Computed values

Q: What does r2SCAN+D3(BJ) give for a $\mathrm{v_{In}}$ (q = 0) center (site 5 of 5) in In$_{5}$Ga$_{3}$Te$_{4}$Se$_{4}$ (No. 8) (48-atom host supercell, chemical potentials taken from the elemental phases)?
A: The ΔE$_{f}$ is 3.5 eV.

Q: What does GGA-PBEsol give for a $\mathrm{v_{Si}}$ (q = 0) center in TaNbSi$_{2}$P$_{2}$ (No. 99) (24-atom host supercell, chemical potentials taken from the elemental phases)?
A: The ΔE$_{f}$ is 1.8 eV.